Computed values

Task: estimate the HSE06 with spin-orbit coupling result for Al1 As1 Te1 Zn1 [Pmn21, No. 31].
Answer: band gap with spin-orbit coupling in HSE06 2.03 eV, split-off energy of the valence edge in HSE06 0.660 eV, spin splitting at the valence edge in HSE06 1 meV, Rashba coefficient of the valence edge in HSE06 0.17 eV Å, share of the valence edge's spins on one axis in HSE06 100 % and overall share of the valence edge's spins on one axis in HSE06 100 %

Q: What does HSE06 with spin-orbit coupling give for ZnAlSbTe [Pmn21]?
A: The band gap with spin-orbit coupling in HSE06 is 1.98 eV, the split-off energy of the valence edge in HSE06 is 0.776 eV, the spin splitting at the valence edge in HSE06 is 0.000 meV, the Rashba coefficient of the valence edge in HSE06 is 0.05 eV Å, the spin splitting at the conduction edge in HSE06 is 1 meV and the valley splitting of the valence edge in HSE06 is 0.000 meV.

Measurements on AgInTe2 (I-42d) find a band gap of 0.96 eV (chalcopyrite).
Q: What does HSE06 with spin-orbit coupling give for AgInTe2 chalcopyrite?
A: The band gap with spin-orbit coupling in HSE06 is 0.86 eV, the split-off energy of the valence edge in HSE06 is 0.793 eV, the spin splitting at the valence edge in HSE06 is 3 meV, the Rashba coefficient of the valence edge in HSE06 is 0.23 eV Å, the share of the valence edge's spins on one axis in HSE06 is 50 % and the overall share of the valence edge's spins on one axis in HSE06 is 50 %.

Q: What does HSE06 with spin-orbit coupling give for Cs1 I6 Ta1 [R-3, No. 148]?
A: The band gap with spin-orbit coupling in HSE06 is 1.24 eV, the spin splitting at the valence edge in HSE06 is 0.000 meV, the linear coefficient of the valence edge's spin splitting in HSE06 is 0.00 eV Å, the share of Rashba's pattern in the valence edge's spins in HSE06 is 0.0 %, the spin splitting at the conduction edge in HSE06 is 0.000 meV and the linear coefficient of the conduction edge's spin splitting in HSE06 is 0.00 eV Å.